DFT results

Task: estimate the HSE06-D3(BJ)//r²SCAN+rVV10 with a ωB97M-V cluster correction result for the etch step (*Si)CF3 + HF(g) → *SiF + CHF3(g) (HF breaking the last C-Si back bond; once the site has reacted with 2 F2; C in place of the reacting Si atom) on Si(100)-(2×1), with one F on each dimer atom (1.18 nm² cell) (remark: r2SCAN+rVV10 missed its lab check on barriers).
Answer: ΔE‡ relative to the adsorbed reactants 2.06 eV, transition-state energy relative to the separated reactants 1.80 eV and effective activation energy E$_{a}$,eff (largest rise from any state to any subsequent state, desorption included) 2.06 eV